crystal	system	functional	remark	thermodynamic charge transition level ε(0/-1) referenced to the GaAs valence band maximum [eV]	thermodynamic charge transition level ε(-1/-2) referenced to the GaAs valence band maximum [eV]
As dangling bond (backed by two Ga and one As) with Se in place of the As near the interface of Al2O3 on As-terminated GaAs(001)	1.2 Å into GaAs from its As-terminated (001) underside, which forms interface 2 with Al₂O₃	HISS	one site in one model; the same calculation in HSE06 missed its lab check	1.15	1.23